{"formula": "trigonal ScAl₃Ga₂N₆", "sg": "P3m1, no. 156", "xc": "r2SCAN meta-GGA", "formation energy from the elements [eV/atom]": -1.3}
{"formula": "tetragonal PtPd₂In", "sg": "P4/mmm, no. 123", "xc": "r2SCAN meta-GGA", "remark": "without LO-TO splitting", "highest optical phonon frequency at Γ [cm⁻¹]": 193}